{"formula": "La-Ir-Pt-Al compound La2IrPt3Al4", "sg": "P-4m2, No. 115", "xc": "PBEsol + SOC", "energy below which phonons contribute half of the electrical resistivity at 77 K [meV]": 9.3}
{"formula": "W-Mo compound W3Mo", "sg": "P2/m, No. 10", "xc": "PBEsol + SOC", "energy below which phonons contribute half of the electrical resistivity at 77 K [meV]": 20}
{"formula": "HoZn", "sg": "Pm-3m", "xc": "r2SCAN meta-GGA", "energy below which phonons contribute half of the electrical resistivity at 77 K [meV]": 11}
{"formula": "YNi2P2 (yttrium nickel phosphide)", "sg": "I4/mmm, No. 139", "xc": "r2SCAN meta-GGA", "energy below which phonons contribute half of the electrical resistivity at 77 K [meV]": 17}
{"formula": "TiTe2 (titanium(IV) telluride)", "sg": "R-3m, No. 166", "xc": "PBEsol + SOC", "energy below which phonons contribute half of the electrical resistivity at 77 K [meV]": 13}
{"formula": "Heusler InMgNi2", "xc": "r2SCAN meta-GGA", "energy below which phonons contribute half of the electrical resistivity at 77 K [meV]": 11}
{"formula": "Y-Ni-Al compound YNi3Al9", "sg": "R32, No. 155", "xc": "r2SCAN meta-GGA", "energy below which phonons contribute half of the electrical resistivity at 77 K [meV]": 20}
{"formula": "B11 AgTi", "xc": "r2SCAN meta-GGA", "energy below which phonons contribute half of the electrical resistivity at 77 K [meV]": 12}
{"formula": "Pt-Al compound Pt2Al3", "sg": "P-3m1, No. 164", "xc": "PBEsol + SOC", "energy below which phonons contribute half of the electrical resistivity at 77 K [meV]": 13}
{"formula": "Ba-Pd-Pt-In compound Ba2PdPtIn4", "sg": "Amm2, No. 38", "xc": "PBEsol + SOC", "energy below which phonons contribute half of the electrical resistivity at 77 K [meV]": 8.3}
{"formula": "B2CLaRh2", "sg": "I4/mmm, No. 139", "xc": "r2SCAN meta-GGA", "energy below which phonons contribute half of the electrical resistivity at 77 K [meV]": 13}
{"formula": "HfZrC2 (hafnium zirconium carbide)", "sg": "P4/mmm, No. 123", "xc": "PBEsol + SOC", "energy below which phonons contribute half of the electrical resistivity at 77 K [meV]": 18}
{"formula": "Ca-Pt-Zn compound Ca2Pt3Zn", "sg": "R-3m, No. 166", "xc": "PBEsol + SOC", "energy below which phonons contribute half of the electrical resistivity at 77 K [meV]": 11}
{"formula": "Zr3AlN", "sg": "Cmcm", "xc": "r2SCAN meta-GGA", "energy below which phonons contribute half of the electrical resistivity at 77 K [meV]": 18}
{"formula": "Zr-Rh-Pd-Zn compound Zr3Rh2PdZn3", "sg": "P-62m, No. 189", "xc": "r2SCAN meta-GGA", "energy below which phonons contribute half of the electrical resistivity at 77 K [meV]": 12}
{"formula": "AsS4Sc5", "sg": "Immm, No. 71", "xc": "r2SCAN meta-GGA", "energy below which phonons contribute half of the electrical resistivity at 77 K [meV]": 15}